Simulation summary

| compound | symmetry | system | functional | remark | ∫(ρ↑ − ρ↓) dV over the atom's Voronoi cell [electrons] |
|---|---|---|---|---|---|
| 4H-carborundum | - | interstitial O atom neighboring an interstitial O atom (Oᵢ–Oᵢ), 4H polytype, charge -1, spin 1/2, about C1 symmetry, nucleus: Si with 1 O at 1.81 Å and 4 C at 1.90 to 2.00 Å, 2.0 Å from the atom with the most spin | DD-PBE0 on HSE06 geometries | this charge is never the stable one | 0.013 |
| diamond cubic Si | Fd-3m | Ga on Si's site next to interstitial Fe, charge +1, spin 2, about Cs symmetry, nucleus: Ga with 4 Si at 2.34 to 2.49 Å and 1 Fe at 2.43 Å, part of the defect, 2.43 Å from the atom with the most spin | PBEsol on HSE06 geometries | - | 0.104 |
| monoclinic hafnium dioxide | - | interstitial Fe atom (Feᵢ), charge -1, spin 1/2, about C1 symmetry, nucleus: Hf with 7 O at 2.05 to 2.30 Å and 1 Fe at 2.62 Å, 2.62 Å from the atom with the most spin | DD-PBE0 on HSE06 geometries | - | -0.077 |